Calculated properties

Q: What does PBEsol ΔSCF on r²SCAN+rVV10 geometries give for a surface Co atom (bonded to 7 Si, and to I of the adsorbate; 0.5 Å below the adsorbate-free surface's top heavy atom; one of 2 alike) beside intact adsorbed HfI4 on bare CoSi2(111), ending in a Si-Co-Si trilayer (coverage 0.91 per nm²) (remark: its lab check passed, but had no case like this; at best metastable, as a reacted form is lower)?
A: The E_B(Co 2p3/2) − E_B(substrate Co 2p3/2) is -0.23 eV.

Task: estimate the r²SCAN ΔSCF on r²SCAN+rVV10 geometries result for a Co atom (bonded to 3 C and N, and to 3 Cu of the surface) of intact adsorbed Co(CO)3(NO) on bare Cu(111) (coverage 1.14 per nm²) (remark: not checked against measurements; less sure for a transition metal in a compound).
Answer: Co 2p3/2 CLS after adding the surface's pre-adsorption work function (ref. Co bonded to N and 3 C in Co(CO)3(NO) gas) -3.31 eV, initial-state part of the Co 2p3/2 shift (relative to Co bonded to N and 3 C in gaseous Co(CO)3(NO), after adding the adsorbate-free surface's work function) -0.49 eV and final-state (screening) part of the Co 2p3/2 shift (relative to Co bonded to N and 3 C in gaseous Co(CO)3(NO), after adding the adsorbate-free surface's work function) -2.82 eV

Task: estimate the RPBE ΔSCF on r²SCAN+rVV10 geometries result for a surface Co atom (bonded to 9 Co, and to Ti of the adsorbate; 0.1 Å below the adsorbate-free surface's top heavy atom) beside the adsorbed product of the step TiCl4 → TiCl3* + Cl* on adsorbate-free Co (0001) facet (coverage = 1.19/nm2) (remark: its lab check passed, but had no case like this; the product may have lower forms; about the mean of a spin-split line).
Answer: E_B(Co 2p3/2) − E_B(substrate Co 2p3/2) 0.21 eV

Q: What does r²SCAN ΔSCF on r²SCAN+rVV10 geometries give for a Co atom (bonded to N and 3 C) of intact adsorbed Co(CO)3(NO) on bare Rh(111) (coverage 1.01 per nm²) (remark: not checked against measurements; at best metastable, as a reacted form is lower; less sure for a transition metal in a compound)?
A: The Co 2p3/2 CLS after adding the surface's pre-adsorption work function (ref. Co bonded to N and 3 C in Co(CO)3(NO) gas) is -3.55 eV, the initial-state part of the Co 2p3/2 shift (relative to Co bonded to N and 3 C in gaseous Co(CO)3(NO), after adding the adsorbate-free surface's work function) is -0.83 eV and the final-state (screening) part of the Co 2p3/2 shift (relative to Co bonded to N and 3 C in gaseous Co(CO)3(NO), after adding the adsorbate-free surface's work function) is -2.72 eV.

Q: What does RPBE ΔSCF on r²SCAN+rVV10 geometries give for a Co atom (bonded to 4 C and Co, and to Ru and Al of the surface) of intact adsorbed dicobalt hexacarbonyl tert-butylacetylene on bare RuAl(110) (coverage 1.00 per nm²) (remark: not checked against measurements; partly dissociated, with a bond stretched by over 18%; at best metastable, as a reacted form is lower; less sure for a transition metal in a compound)?
A: The core-level Co 2p3/2 binding-energy shift (relative to Co bonded to 5 C and Co in gaseous CCTBA, after adding the adsorbate-free surface's work function) is -3.45 eV.